{"formula": "a shorted capacitor of wurtzite Al0.67Sc0.33N (0001) between W(110) electrodes", "case": "8 cation planes thick, ordered alloy with zigzag chains of the rarer cation, bcc W strained to fit the film, abrupt single-domain model, with 2/3 N added for each outermost cation at its top interface, polarized toward the top interface", "xc": "RPBE on r2SCAN+rVV10 geometries", "remark": "not checked against measurements; includes any change in the interface's reconstruction", "ΔE vs. the stoichiometric interface (ref. N₂, 0 K, uncorrected) [eV per N added]": -1.48}
{"formula": "reaction Co(iPr-dad)2* → Co(CH3CH(CH3)NCHCNCH(CH3)CH3)(iPr-dad)* + H* on Si-terminated CoSi2(111) precovered with 6.1 H per nm²", "case": "1.49 nm² cell, iPr-dad: 1,4-diisopropyl-1,4-diazabutadiene", "xc": "harmonic transition-state theory on RPBE//rev-vdW-DF2", "remark": "may be too fast, as any rise to the separated fragments isn't counted; the reactant is unbound in this method, so this means little", "log₁₀ of the forward rate constant kf (s⁻¹) at 200 °C": 0.4, "log₁₀ of the forward rate constant kf (s⁻¹) at 300 °C": 2.6, "log₁₀ of the forward rate constant kf (s⁻¹) at 400 °C": 4.1}
{"formula": "amorphous In-Zn-O with In:Zn = 5:1", "case": "In atom (neighbours O at 2.07, 2.11, 2.12, 2.12 and 2.17 Å; nearest metal In at 3.17 Å; 1.98 Å from the defect) at an O vacancy (charge +2; the missing O was bonded to 4 In; nearest metals In at 2.0 Å, In at 2.5 Å, In at 2.9 Å, In at 3.0 Å and Zn at 3.2 Å)", "xc": "HSE06 ΔSCF on r2SCAN geometries", "remark": "not checked against measurements; a learned potential made the glass; includes a lasting rearrangement of the glass; without the cell's charged background, about 0.2 eV higher per unit of positive charge", "In 3d BE shift vs. mean In BE of the defect-free film [eV]": 0.08}
{"formula": "MoOCl₄* dissociation to MoCl₄* + O* on CO/Mo(110) with 10.7 CO species/nm²", "case": "lateral cell area: 1.12 nm²", "xc": "RPBE//rev-vdW-DF2", "remark": "the layer rearranges into a higher form than its reference, and a lower one may exist; any barrier to entering the layer is left out; only an estimate, as no saddle converged", "TS energy vs. gas-phase reactant [eV]": 2.65}